At the rev-vdW-DF2 level, MoTaTe4 (P-6m2) shows a unit-cell edge length a of 3.606 Å, a c of 13.89 Å, a volumetric mass density of 8.355 g/cm³ and an average distance from each atom to its closest neighbor of 2.768 Å. According to vdW-DF-cx, SnCuAu$_2$ (#25) has an enthalpy of formation of 0.0 eV/atom.